With r2SCAN, we obtain for PtGe3O8 (P-421m) a shear modulus of 122 GPa and a Young's modulus of 316 GPa.

Calculations on YGaO₃ (Pnma) with r²SCAN+rVV10 yield a shear modulus of 79 GPa and a Young's modulus of 207 GPa.

With r²SCAN+rVV10, we obtain for GaVSi₇O₁₈ (P1) a shear modulus of 36 GPa and a Young's modulus of 81 GPa.

Calculations on HfFe₆Sn₆ (P6/mmm) with r2SCAN yield a shear modulus of 65 GPa and a Young's modulus of 164 GPa.

Calculations on In₄Se₅S (Imm2) with r²SCAN+rVV10 yield a shear modulus of 16 GPa and a Young's modulus of 44 GPa.

With r2SCAN, we obtain for ZnSO₄ (Pnma) a shear modulus of 39 GPa and a Young's modulus of 101 GPa.

Calculations on KGeTaO5 (P21/c) with r2SCAN yield a shear modulus of 49 GPa and a Young's modulus of 119 GPa.

With r²SCAN+rVV10, we obtain for TlCuO₂ (Cmcm) a shear modulus of 13 GPa and a Young's modulus of 35 GPa.